Simulation summary

r2SCAN ΔSCF on r2SCAN+rVV10 geometries run on pristine Ru(0001), surface Ru atom (bonded to 9 Ru, and to Co of the adsorbate; level with the adsorbate-free surface's top heavy atom) beside reacted CoCp(CO)2 (split into C6H5CoO (on Ru) and CO (on Ru)), coverage 0.99 per nm² (remark: its lab check passed, but had no case like this; other products may be lower) finished: ruthenium 3d5/2 electron binding energy below the Fermi level after calibration against a single experimental peak = 279.76 eV, XPS chemical shift of Ru 3d5/2 from the substrate component = -0.23 eV, ΔBE_initial(Ru 3d5/2) vs. substrate peak = -0.17 eV, screening component of the substrate-referenced ruthenium 3d5/2 binding-energy shift = -0.06 eV